Simulation summary

| crystal | space group | theory | result |
|---|---|---|---|
| Al3MoO6 | R-3 | r²SCAN+U | largest site-resolved magnetic moment 1.58 μ_B; net magnetization 0.00 T |
| YFe2H6 | F-43m | r2SCAN meta-GGA | largest site-resolved magnetic moment 2.77 μ_B; net magnetization 0.00 T; E(lowest non-FM order) − E(FM) -7 meV per magnetic atom |